Computed values

TiNb2Ge6 (titanium niobium germanide) [C222, orthorhombic], (001) face, 20.3 Å film; DFT-PBEsol; density of states within about 0.2 eV of the Fermi level: 0.602 states/eV per atom
In5Ge [Cmmm], (100) surface, 10.6 Å film; DFT-PBEsol; density of states within about 0.2 eV of the Fermi level: 0.452 states/eV per atom
ScRh2Si2 [I4/mmm], (100) surface, 7.9 Å film; BLYP; density of states within about 0.2 eV of the Fermi level: 0.545 states/eV per atom
Sc2RuCo [P4/mmm], (110) surface, 6.6 Å film; DFT-PBEsol; density of states within about 0.2 eV of the Fermi level: 1.153 states/eV per atom
ordered AgBr0.5Cl1.5 [Pm, monoclinic], freestanding sheet, 5 layers; DFT (LDA); density of states within about 0.2 eV of the Fermi level: 0.767 states/eV per atom
Sc6FeSe2 (scandium iron selenide) [P-62m, hexagonal], (10-10) face, 19.0 Å film; DFT-HSE06 (remark: doubtful: the cells may differ in a second way, such as a distortion that only some of them made, so their differences needn't come from the stated change); density of states within about 0.2 eV of the Fermi level: 0.573 states/eV per atom
Mg-Cu compound MgCu5 [R32, rhombohedral], (10-10) face, 5.2 Å film; DFT-PBEsol; density of states within about 0.2 eV of the Fermi level: 0.418 states/eV per atom
Nb2PdSi2 [P4/mbm], (101) surface, 12.7 Å film; DFT-PBEsol; density of states within about 0.2 eV of the Fermi level: 0.620 states/eV per atom
V-Cr compound VCr7 [I4/mmm, tetragonal], (100) face, 6.0 Å film; DFT-HSE06; density of states within about 0.2 eV of the Fermi level: 0.642 states/eV per atom
RuLaNAs (100) surface [P4/nmm, tetragonal], 8.1 Å film; BLYP; density of states within about 0.2 eV of the Fermi level: 0.356 states/eV per atom
W-Ag compound W5Ag3 [Immm, orthorhombic], (100) face, 8.3 Å film; DFT-PBEsol; density of states within about 0.2 eV of the Fermi level: 0.802 states/eV per atom
Ti3Ru2Pt [P4/mmm], (101) surface, 5.9 Å film; HISS; density of states within about 0.2 eV of the Fermi level: 0.251 states/eV per atom